Calculated properties

crystal	symmetry	system	method	remark	bond length r(B–O) at the defect centre (64-site cell, one-point Brillouin-zone sampling) [Å]
zinc-blende GaAs	F-43m	B on Ga's site next to O on As's site, charge +1, Cs symmetry	RPBE at r2SCAN's lattice	the structure may be metastable in r2SCAN	1.338